First-principles data

| Formula | Symmetry | System | Functional | Remark | Result |
|---|---|---|---|---|---|
| α-alumina | - | Si_{Al}–Mg_{Al} center, charge-state-specific ground-state geometry | DD-r2SCAN | not checked against measurements | relaxation volume (charge 0) 0.8 Å³; slope of the formation energy with tensile biaxial strain in the (001) plane (charge 0) -19 meV/%; slope of the formation energy with tensile strain under uniaxial stress along [100] (charge 0) -7 meV/% |
| wurtzite AlN | P63mc | Zn on Al's site next to a vacancy of Al, in its lowest form at each charge | DD-r2SCAN | the spin is unsure; not checked against measurements | relaxation volume (charge 0) 9.5 Å³; slope of the formation energy with tensile biaxial strain in the (001) plane (charge 0) -202 meV/%; slope of the formation energy with tensile strain under uniaxial stress along [100] (charge 0) -72 meV/% |
| 4H-silicon carbide | - | Mg_{Si}–Mg_{Si} center, charge-state-specific ground-state geometry | DD-r2SCAN | the spin is unsure; not checked against measurements | relaxation volume (charge 0) 15.0 Å³; slope of the formation energy with tensile biaxial strain in the (001) plane (charge 0) -438 meV/%; slope of the formation energy with tensile strain under uniaxial stress along [100] (charge 0, minimum over orientations) -206 meV/%; slope of the formation energy with tensile strain under uniaxial stress along [100] (charge 0, maximum over orientations) -159 meV/% |